HSE06 + spin-orbit coupling gives electrons in the conduction band of CdC2H3PO3·H2O (No. 31) a peak thermoelectric power factor per relaxation time at room temperature for a thermopower magnitude of 100 μV/K or more of 6.9 ×10¹⁰ W/(m K² s).